ZrC on top of F-terminated diamond(110)
functional: r2SCAN
interface energy: -3.00 J/m²

Ag–Cu bimetal interface
functional: r2SCAN
interface energy: 0.433 J/m²
work of separation: 2.043 J/m²

Rh$_2$Sn on top of 6H-SiC(0001)
functional: r2SCAN
interface energy: 0.75 J/m²

Cu on top of N-terminated diamond(110)
functional: r2SCAN
interface energy: 6.87 J/m²

Pt2Ga3 on AlGaN2(0001)
functional: r2SCAN
interface energy: 1.45 J/m²

ZrW$_2$ on top of GaAs(100)
functional: r2SCAN
interface energy: 0.28 J/m²

TiSi on top of BeTe(001)
functional: r2SCAN
interface energy: 0.95 J/m²

NbCr$_2$ on top of Si(110)
functional: r2SCAN
interface energy: 0.26 J/m²